Computed values

Task: estimate the HSE06 on r²SCAN geometries result for a Zn atom (neighbours O at 1.94, 1.96 and 2.07 Å; H at 1.62 Å; nearest metal Zn at 2.67 Å; 1.62 Å from the defect) at interstitial H (charge -1; as H on metal; nearest metals Zn at 1.6 Å, Zn at 1.7 Å, Ga at 2.7 Å, In at 2.9 Å and In at 3.3 Å) in amorphous InGaZnO4 (cooled at 3 K/ps) (remark: such values missed their lab check; a learned potential made the glass; usually not the lowest form at this charge).
Answer: ⁶⁷Zn NMR quadrupolar coupling parameter C_Q 27.3 MHz and EFG asymmetry parameter η 0.84